First-principles data

Compound & Case & Theory & Remark & Result \\
\hline
amorphous InGaZnO4 (cooled at 3 K/ps) & O atom (neighbours Ga at 1.84 Å (which has 4 O), Ga at 1.87 Å (4 O), Zn at 1.97 Å (4 O)), defect-free, quenched sample 4 & LAK ΔSCF on r2SCAN geometries & not checked against measurements; a learned potential made the glass & O 1s core-level binding energy shift relative to the O average in the defect-free film 0.61 eV \\
a-Al$_2$O$_3$ slab with 7.2 surface OH per nm² & reaction [C2H5S]* + MoO2Cl2 → Cl* + [C2H5S]MoO2Cl at a full inhibitor layer of ethanethiol (bound by EtSH + OH* → C2H5S* + H2O; 4.5 per nm²), 1.11 nm² periodic slab model & r2SCAN+rVV10 & one patch of a glass that a learned potential made; the slab has a lower form & q$_B$(reacting Al, TS) from Bader charge analysis 2.56 e; q$_B$(reacting S, TS) from Bader charge analysis -0.51 e; q$_B$(reacting Mo, TS) from Bader charge analysis 2.39 e; q$_B$(reacting Cl, TS) from Bader charge analysis -0.74 e \\